Simulation summary

RPBE gives bulk diffusion of Ta in Rh (remark: the same calculation in r2SCAN missed its lab check) a Ta–V pair migration energy (Rh sites) of 1.86 eV.